DFT results

[r2SCAN+rVV10] O-Ru(cymene)(chd·H)*-decorated amorphous HfO2 (6.7 OH per nm²), made by O-H* + Ru(cymene)(chd) → O-Ru(cymene)(chd·H)*, reaction Ru(cymene)(chd·H)* + H2 → Ru(chd·H)(H2)* + cymene (with the co-reactant's H-H bond parted), surface cell area 1.19 nm² (remark: not checked against measurements; a lower path may exist; a structure isn't fully relaxed; crowded by its periodic images; one patch of a glass that a learned potential made; the saddle may be that of another motion): activation barrier from the adsorbed state = 1.43 eV, E_TS relative to the separated reactants = 1.29 eV
[transition-state theory on rev-vdW-DF2//r2SCAN+rVV10] TiN (100), bare, reaction [CH3O3S]* + MoO2Cl2 → Cl* + [CH3O3S]MoO2Cl* at a full inhibitor layer of methanesulfonic acid (bound by MeSO3H → CH3SO3* + ½ H2; 5.6 per nm²), 1.78 nm² supercell, gas pressure 10 Pa (remark: not checked against measurements; from a constrained structure, not a true saddle; its electronic state is in doubt; the final products' energy is unknown; with estimated vibrations): log10(net TOF / s⁻¹) at 250 °C, without competing reactions = -44.2, log10(net TOF / s⁻¹) at 400 °C, without competing reactions = -34.8, log10(net TOF / s⁻¹) at 550 °C, without competing reactions = -28.8
[r2SCAN+rVV10] clean tungsten (110) surface, tetrakis(dimethylamido)hafnium adsorbed on a full inhibitor layer of imidazole (bound by imidazole → C3H3N2* + ½ H2; 6.1 per nm²), less one molecule per cell,, surface cell area 1.48 nm² (remark: the inhibitors move aside, over an unknown barrier): d_min(H_molecule–H_inhibitor) = 2.12 Å, vertical distance of the precursor's Hf above the undisturbed layer's highest heavy atom = 3.2 Å, adsorbate net charge from Bader analysis = -0.01 e
[rev-vdW-DF2//r2SCAN+rVV10] bare Cu(100), bis(ethylcyclopentadienyl)ruthenium adsorbed on a full inhibitor layer of aniline (bound by aniline → C6H6N* + ½ H2; 3.9 per nm²), less one molecule per cell,, 1.01 nm² cell (remark: not checked against measurements; crowded by its periodic images): adsorption energy for molecular (undissociated) adsorption, negative if favorable = -0.79 eV
[transition-state theory on rev-vdW-DF2//r2SCAN+rVV10] methylated amorphous SiO2 as a model for SiOCH, with 2.8 Si–CH3 nm⁻² and 1.4 OH nm⁻², reaction O-H* + Mn(iPr-amd)2 → O-Mn(iPr-amd)* + HiPr-amd (Mn(iPr-amd)2 = bis(N,N'-diisopropylacetamidinato)manganese), 1.45 nm² supercell, gas pressure 10 Pa (remark: not checked against measurements; an upper limit; one patch of a glass that a learned potential made; the slab may have a lower form): Arrhenius desorption energy E_des of the gaseous product, T = 250 °C = 1.35 eV, base-10 logarithm of the product desorption rate constant in s⁻¹ at 250 °C = 6.8
[transition-state theory on rev-vdW-DF2//r2SCAN+rVV10] bare Ru(0001), (1,3-cyclohexadiene)(methylcyclopentadienyl)iridium adsorbed, 1.01 nm² cell (remark: this method missed its lab check on desorption; crowded by its periodic images; the adsorbed molecule has a nearly broken bond): Arrhenius E_a for molecular desorption at 250 °C = 3.28 eV, log10[k_des,mol (s⁻¹)] at 150 °C = -19.5, log10[k_des,mol (s⁻¹)] at 250 °C = -12.0, log10[k_des,mol (s⁻¹)] at 350 °C = -6.9, log10[k_des,mol (s⁻¹)] at 450 °C = -3.3